| Compound | System | Theory | Si-B distance (bond to the leaving group) [Å] | Magnitude of the imaginary frequency [cm-1] | Si-O distance (forming bond) [Å] | Angle between the forming bond and the bond to the leaving group [degrees] |
|---|---|---|---|---|---|---|
| second transition state in the aqueous cleavage of the Si-B bond of SiH2(OH)-BH3⁻ (a cluster model of boron-doped silicon) by water (helped by H3PO4) | 3 further explicit waters, etchant at 1 mol/L, direct path with no adduct; at this point: Si-O forms and Si-B breaks | B3LYP-D4/C-PCM | 2.399 | 72 | 2.616 | 152 |